DFT results

Task: estimate the r²SCAN+rVV10 result for ordered InTe0.5Se0.5 (P3m1).
Answer: reciprocal of the direction-averaged inverse hole effective mass 0.158 m_0

Task: estimate the HSE06 result for SmSF (P4/nmm) (at 8 GPa).
Answer: net spin moment 1.67 Bohr magnetons per atom

Q: What does HSE06 give for CdGa4Sb4S (R3m)?
A: The a-axis lattice constant is 4.313 angstrom, the lattice parameter c is 52.63 angstrom, the theoretical density is 5.348 g/cc, the average nearest-neighbor distance is 2.579 angstrom, the distance from gallium to the closest atom in its first coordination shell is 2.318 angstrom and the distance from Ga to its farthest first-shell neighbor is 2.665 angstrom.

Task: estimate the PBEsol result for Ruddlesden-Popper Sr2HfO4 (I4/mmm).
Answer: V/N 15.0 A^3/atom

Q: What does r2SCAN give for Pb2SnTi3O9 (P4/mmm)?
A: The V/N is 12.2 A^3/atom.

Q: What does DD-r²SCANH give for In6MoO12 (R-3)?
A: The calculated Eg^dir is 4.062 eV.

Task: estimate the LDA (VWN) result for RbScTe2 (P63/mmc).
Answer: conduction-band effective mass 0.60 m_0

Task: estimate the rev-vdW-DF2 result for ZrW3S5Te3 (P3m1).
Answer: formation enthalpy -0.69 eV per atom

Q: What does PBEsol give for Mg2InSbO6 (R3)?
A: The formation enthalpy is -2.13 eV per atom.

Task: estimate the MACE-MPA-0 (machine-learned potential) result for AgCu5P (P4/mmm).
Answer: lowest zone-centre optic mode frequency (negative when imaginary) 91.06 cm-1

Q: What does r²SCAN+SOC give for BaNbS3 (Pm-3m) (+1.5% biaxial strain in the (001) plane)?
A: The V/N is 23.7 A^3/atom.

Task: estimate the PBEsol result for ScInAl2N4 (P3m1) (-2% uniaxial strain along [0001]).
Answer: E(ε) − E(0) 3.261 meV per atom and uniaxial stress σ (positive in tension) -3.803 GPa

Task: estimate the GFN1-xTB (tight binding) result for GeSiC (P-3m1) (-1.2% biaxial strain in the (0001) plane).
Answer: V/N 15.8 A^3/atom

Task: estimate the HSE06@PBE result for KAuCl4 (P21/c) (+0.8% uniaxial strain along [010]).
Answer: calculated Eg^dir 2.770 eV

Q: What does PBEsol give for PbSb2O6 (P-31m) (remark: without LO-TO splitting)?
A: The ω_max(Γ) is 640 cm-1.

Q: What does r²SCAN-L give for tetragonal Cr2B (at 1.5 GPa)?
A: The D(E) averaged from about 0.2 eV below to about 0.2 eV above EF is 0.827 states/eV per atom.